First-principles data

Q: What does optB88-vdW//rev-vdW-DF2 give for dissociation of adsorbed CH3CHCH into CH2CHCH* and H* on Si-terminated NiSi2(111) (remark: the same calculation in rev-vdW-DF2 missed its lab check)?
A: The activation energy from the adsorbed reactant is 1.11 eV.

Q: What does RPBE//rev-vdW-DF2 give for the decomposition of surface-bound CH3NHCCH2 to surface-bound CH2CNHCH2 and hydrogen adatom on Rh(111)?
A: The activation energy from the adsorbed reactant is 0.79 eV.

Task: estimate the r2SCAN+rVV10//rev-vdW-DF2 result for dissociation of adsorbed SiHBr2 into SiBr2* and H* on Si-terminated TaSi2(10-12) (remark: the same calculation in rev-vdW-DF2 missed its lab check).
Answer: activation energy from the adsorbed reactant 0.24 eV

Task: estimate the optB88-vdW//rev-vdW-DF2 result for Al(CH3)3Cl* → Al(CH3)2Cl* + CH3* on Co(0001) (remark: the same calculation in rev-vdW-DF2 missed its lab check; a bond is so stretched that an adsorbate may be little more than its pieces; a reactant or product has no intact minimum; the top lies below the separated reactants or products).
Answer: activation energy from the adsorbed reactant -0.01 eV

Q: What does rev-vdW-DF2 give for the decomposition of surface-bound C2H4 to surface-bound CH2CH and hydrogen adatom on Ru(10-11) (remark: this method missed its lab check)?
A: The activation energy from the adsorbed reactant is 0.34 eV and the saddle-point energy with respect to the gaseous reactant is -1.30 eV.

Q: What does optB88-vdW//rev-vdW-DF2 give for decomposition of surface-bound Mo(cyclo-C(CH2CH2)CHCHCHCH) to adsorbed Mo and adsorbed cyclo-C(CH2CH2)CHCHCHCH on molybdenum (110) (remark: the same calculation in rev-vdW-DF2 missed its lab check; the barrier may be far too high, as the path may not begin at the reactant's lowest pose; DFT didn't follow the whole path)?
A: The activation energy from the adsorbed reactant is 0.79 eV.

Task: estimate the optB88-vdW//rev-vdW-DF2 result for the reaction AlH2(Me-amd)* → AlH2* + Me-amd* on Ni(111) (Me-amd: N,N'-dimethylacetamidinate) (remark: the same calculation in rev-vdW-DF2 missed its lab check; a reactant or product has no intact minimum; further bonds break past the saddle).
Answer: activation energy from the adsorbed reactant 0.88 eV and saddle-point energy with respect to the gaseous reactant -1.22 eV

Q: What does r2SCAN+rVV10//rev-vdW-DF2 give for the reaction acac* → CH3C(O)CC(CH3)O* + H* on Al-terminated RuAl(100) (acac: acetylacetonate) (remark: the same calculation in rev-vdW-DF2 missed its lab check)?
A: The activation energy from the adsorbed reactant is 0.82 eV.